{"compound": "MoSi2", "space_group": "I4/mmm, no. 139", "system": "vacancy-mediated Os diffusion, on Mo's site, paired with a vacancy of Mo", "method": "PBEsol on r2SCAN geometries", "remark": "the same calculation in r2SCAN missed its lab check; may not be converged with the cell's size; an upper bound", "activation energy of diffusion at a fixed vacancy concentration [eV]": 6.03}
{"compound": "Ni2Si", "space_group": "Pnma, no. 62", "system": "vacancy-mediated Ti diffusion, on Ni's site, paired with a vacancy of Ni, axes b < a < c", "method": "optB86b-vdW on r2SCAN geometries", "remark": "the same calculation in r2SCAN missed its lab check", "activation energy of diffusion at a fixed vacancy concentration [eV]": 1.41}